{"formula": "monoclinic hafnia", "sg": "P2_1/c", "case": "vacant oxygen site paired with strontium on the hafnium site (Va_O–Sr_Hf), charge +1, spin 1/2, on the O site with 3 Hf at a mean 2.08 Å, about C1 symmetry, nucleus: O with 3 Hf at 2.05 to 2.19 Å, 2.38 Å from the atom with the most spin", "xc": "HSE06 hybrid DFT", "remark": "this charge is never the stable one", "isotropic ¹⁷O hyperfine coupling a [MHz]": -37.8, "axial ¹⁷O hyperfine coupling b (A∥ = a + 2b) [MHz]": -38.2, "quadrupole coupling eQVzz/h of ¹⁷O [MHz]": -3.60, "field-gradient asymmetry η": 0.36, "net spin on the atom (in its Voronoi cell) [electrons]": 0.230, "net s spin on the atom (in its PAW sphere) [electrons]": 0.006}
{"formula": "aluminum nitride (AlN)", "case": "tungsten on the aluminum site (W_Al), charge +1, spin 1, about C3v symmetry, nucleus: W with 5 N at 1.97 to 2.72 Å, part of the defect and with the most spin", "xc": "r²SCAN on HSE06 geometries", "net spin on the atom (in its Voronoi cell) [electrons]": 1.416}
{"formula": "bare β-Ga2O3(010)", "case": "band of the antisymmetric deformation of CH3 bonded to N (4 modes per cell) at the reacting site after the step SiMe3(NMe2) → SiMe3* + NMe2*, 1.4 nm² cell", "xc": "rev-vdW-DF2", "remark": "not checked against measurements; the product may have lower forms", "infrared intensity (per cell, field normal to the surface) [km/mol]": 6.9}
{"formula": "Ta", "sg": "P42/mnm", "case": "Be migration by the interstitial mechanism", "xc": "PBEsol on r²SCAN geometries", "remark": "the same calculation in r2SCAN missed its lab check", "energy of the highest saddle above the substitutional guest [eV]": 2.00}
{"formula": "F_O in amorphous In-Ga-Zn-O (In:Ga:Zn = 3:1:2)", "xc": "HSE06 hybrid DFT", "remark": "a learned potential made the glass; not checked against measurements; a lower hop is often missed; one hop doesn't show how mobile it is; the sites that gave a value needn't be typical", "standard deviation over sites of the lowest single-hop barrier (charge +1, F moves to another place) [eV]": 0.52}
{"formula": "Al3Ni2", "sg": "P-3m1", "case": "osmium on the nickel site (Os_Ni)", "xc": "r2SCAN meta-GGA", "Bader charge of Os [e]": -4.71, "magnetic moment of Os [μB]": 0, "relaxation volume [Å³]": 7.5, "shortest Os-Al distance [Å]": 2.46, "shortest Os-Ni distance [Å]": 2.76}
{"formula": "interstitial O near the interfaces of SiO2 on 4H-SiC(0001) and (000-1)", "case": "2.2 Å into the 4H-SiC from interface 2, the C face, (000-1), of 4H-SiC against SiO2, bonded to 3 Si at charge +2, bonded to 1 C + 2 Si at charge -2", "xc": "HSE06 hybrid DFT", "remark": "one site in one model; involves a charge that breaks a bond of the interface's own", "net spin moment (charge state -1) [μB]": 1, "length of the O atom's shortest bond, to C (charge state -1) [Å]": 1.399, "intrinsic atomic orbital (IAO) charge of the O atom (charge state -1) [e]": -0.69, "largest Hirshfeld spin of one atom, on C (charge state -1) [μB]": 0.58}
{"formula": "clean C54-TiSi2(001)", "case": "S atom (bonded to 2 Si and 2 Ti of the surface) of adsorbed atomic S, coverage 0.64 per nm²", "xc": "PBEsol ΔSCF on r²SCAN+rVV10 geometries", "remark": "not checked against measurements; the thin slab distorts; the surface is metastable, as it has a lower form", "core-level S 2p3/2 binding-energy shift (relative to S bonded to 2 H in gaseous H2S, after adding the adsorbate-free surface's work function) [eV]": -3.81}
{"formula": "reaction Co(tmeda)Cl2(g) → Co(s) + CH3N(CH3)CHCHN(CH3)CH3(g) + Cl2(g) + H2(g)", "case": "tmeda: tetramethylethylenediamine", "xc": "rev-vdW-DF2", "remark": "this method missed its lab check, putting depositions too far uphill", "electronic reaction energy [eV]": 3.37, "reaction free energy with each gas at 1 bar (200 °C) [eV]": 1.74, "reaction free energy with each gas at 1 bar (300 °C) [eV]": 1.47, "reaction free energy with each gas at 1 bar (400 °C) [eV]": 1.20}
{"formula": "an As dangling bond (backed by two Ga and one As) near the interface of Al2O3 on As-terminated GaAs(001)", "case": "1.6 Å into the GaAs from interface 2, the lower As-terminated (001) face of GaAs against Al2O3, total charge 0, reaction: among the atoms of As-H + HF, a step that breaks As-H, As-H, Ga-As and Al-F and forms As-As, As-H, Ga-H, Al-F, O-Al and Al-F", "xc": "HISS", "remark": "one path at one site in one model; an end point may not be fully relaxed; not checked against measurements", "energy of the initial state relative to the neutral passivated site alone and HF in the gas [eV]": -1.73, "energy of the final state relative to the neutral passivated site alone and HF in the gas [eV]": -1.16}
{"formula": "anatase titania", "sg": "I4_1/amd", "case": "ruthenium interstitial (Ru_i), in the lowest form on its migration path", "xc": "HSE06 hybrid DFT", "remark": "a rival form or path lies close; the supercell may bias an open shell's anisotropy; not checked against measurements", "lowest principal value of the elastic dipole (positive if it expands the crystal) (charge +4, Fermi level at the valence band top) [eV]": 18.1, "middle principal value of the elastic dipole (positive if it expands the crystal) (charge +4, Fermi level at the valence band top) [eV]": 26.0, "highest principal value of the elastic dipole (positive if it expands the crystal) (charge +4, Fermi level at the valence band top) [eV]": 30.5}
{"formula": "reaction Hf(CH3O)(MeCp)2(CH3)* → Hf(cyclo[C(CH2)CHCHCHCH])(CH3O)(MeCp)(CH3)* + H* on Hf/N-terminated HfN(100)", "xc": "harmonic transition-state theory on optB88-vdW//rev-vdW-DF2", "remark": "the same calculation in rev-vdW-DF2 missed its lab check on barriers", "log10 of the forward rate constant in s⁻¹ (200 °C)": 1.4, "log10 of the forward rate constant in s⁻¹ (300 °C)": 3.2, "log10 of the forward rate constant in s⁻¹ (400 °C)": 4.5, "log10 of the reaction probability per collision from the gas (300 °C)": 0.0}
{"formula": "a-In–Ga–Zn–O with cation ratio In:Ga:Zn = 1:3:2", "case": "O atom (neighbours Ga at 1.85 Å (which has 4 O), Zn at 2.07 Å (5 O), In at 2.09 Å (5 O); 2.43 Å from the defect) at an O vacancy (charge +2; the missing O was bonded to 1 In and 2 Ga; nearest metals Ga at 2.4 Å, In at 2.5 Å, Ga at 2.5 Å, Zn at 2.9 Å and Zn at 3.3 Å), 1 eV broadening, energy scale calibrated to ZnO's measured peak", "xc": "LAK with a full core hole on r²SCAN geometries", "remark": "not checked against measurements; a learned potential made the glass", "peak cross-section of the O K-edge absorption (1st of 3 peaks) [Mb]": 1.02, "peak cross-section of the O K-edge absorption (2nd of 3 peaks) [Mb]": 1.03, "peak cross-section of the O K-edge absorption (3rd of 3 peaks) [Mb]": 0.60}
{"formula": "indium gallium zinc oxide (ZnInGaO4)", "sg": "R3m", "case": "manganese on the zinc site (Mn_Zn), ordered model, charge +1, 4 unpaired electrons", "xc": "DFT (PBEsol)", "remark": "its small supercell probably lowers the symmetry", "on-site force constant of Mn (softest direction) [eV/Å²]": 12.3, "on-site force constant of Mn (intermediate direction) [eV/Å²]": 12.5, "on-site force constant of Mn (stiffest direction) [eV/Å²]": 21.6}
{"formula": "vacant O site with 2 N occupying 2 adjacent O sites, near the amorphous Al2O3/amorphous In3GaZn2O8 interface", "case": "0.4 Å into the amorphous In3GaZn2O8 from interface 1", "xc": "HSE06 hybrid DFT", "remark": "one site in one model; the glass itself may hold the carrier; involves a charge at which two N have bonded as N2 or its anion; includes a wider rearrangement of the stack; an unsure charge correction; this method missed its lab check", "transition level above valence band of amorphous In3GaZn2O8 (+5/+1) [eV]": 1.83}
{"formula": "clean W(110)", "case": "C atom (bonded to H, 2 C and Zr, and to W of the surface; one of 2 alike) of intact adsorbed ZrCp(NMe2)3, coverage 0.88 per nm²", "xc": "RPBE ΔSCF on r²SCAN+rVV10 geometries", "remark": "not checked against measurements; partly dissociated, with a bond stretched by over 18%", "core-level C 1s binding-energy shift (relative to C bonded to H, 2 C and Zr in gaseous ZrCp(NMe2)3, after adding the adsorbate-free surface's work function) [eV]": -0.84}
{"formula": "gas-phase abstraction step Ni(TMEDA)Cl2 + OH → Ni(CH3N(CH2)CH2CH2N(CH3)CH3)Cl2 + H2O", "case": "tmeda: tetramethylethylenediamine", "xc": "ωB97X-D3(BJ)", "O-H distance (new bond in the second product) [Å]": 0.96, "O-H Mayer bond order (new bond in the second product)": 1.00, "Hirshfeld charge on the O in the second product [e]": -0.33}
{"formula": "trimolybdenum silicide (Mo3Si)", "sg": "Pm-3n", "case": "yttrium on the silicon site (Y_Si), rich limits set by the pure elements or spontaneous vacancies, ignoring other compounds", "xc": "RPBE on r²SCAN geometries", "remark": "not checked against measurements", "solution energy (Mo-rich, Y from bulk Y) [eV]": 3.05, "solution energy (Si-rich, Y from bulk Y) [eV]": 4.28}
{"formula": "anion-doped polar o-ZrO2 with 3.12% of the anion sites occupied by N and 1.56% of the O sites vacant as charge compensation", "case": "(111) film at -2% biaxial strain, Zr32O61N2 cell, uniform polarization reversal through the tetragonal structure", "xc": "DFT (PBEsol)", "remark": "not checked against measurements", "switching barrier [meV per formula unit]": 28.4, "energy of the reversed state relative to the start, with the dopants left in place [meV per formula unit]": 16.3, "spontaneous polarization (half the charge switched along c) [μC/cm²]": 52.3}
{"formula": "a-In–Ga–Zn–O with cation ratio In:Ga:Zn = 3:1:1", "case": "In atom (bonded to 5 O; to 6 O without the defect; 3.34 Å from the defect) at interstitial H (charge +1; as a hydroxyl; nearest metals In at 2.6 Å, In at 2.6 Å, In at 2.6 Å, Ga at 2.7 Å and In at 2.8 Å)", "xc": "r2SCAN meta-GGA", "remark": "such values missed their lab check, which had only other elements; a learned potential made the glass; includes a lasting rearrangement of the glass", "quadrupole coupling C_Q of ¹¹⁵In [MHz]": -324, "field-gradient asymmetry η": 0.72}
{"formula": "an extra Ca atom in amorphous Si2N2O", "case": "Fermi level at mid-gap", "xc": "DD-PBE0 on r²SCAN geometries", "remark": "not checked against measurements; a learned potential made the glass; no lower charge was tried; the guest binds to a flaw of the glass in some cells", "most stable charge state [e]": 0.00}
{"formula": "clean Au(111)", "case": "ordered monolayer of the thiol C11H22S (R-SH → RS* + ½ H2, R = undec-10-enyl), 3.92 molecules per nm², 2 per cell", "xc": "optB88-vdW on rev-vdW-DF2 geometries", "remark": "this kind of calculation missed its lab check; without the metal adatoms that real thiolates bind; such changes were mostly too negative; noisy by about 0.05 eV; without the herringbone reconstruction", "change in work function on coating [eV]": -1.20}
{"formula": "W interstitial in a-Si2N2O", "case": "charge +2, Fermi level at mid-gap, mean over cells' lowest sites", "xc": "r2SCAN meta-GGA", "remark": "not checked against measurements; a learned potential made the glass; the guest binds to a flaw of the glass in some cells", "solution energy (against bulk W) [eV]": 5.08, "solution energy (against a free W atom) [eV]": -2.84}
{"formula": "bare α-Al2O3(1-102) slab", "case": "ordered monolayer of the sulfonic acid C4H10O3S (R-SO3H → RSO3* + H*, R = butyl, H* on a surface anion)", "xc": "optB88-vdW on rev-vdW-DF2 geometries", "remark": "not checked against measurements; a small difference, which magnifies errors", "reaction energy per added molecule (on going from 2.74 to 4.11 per nm², negative if favourable) [eV]": -4.0}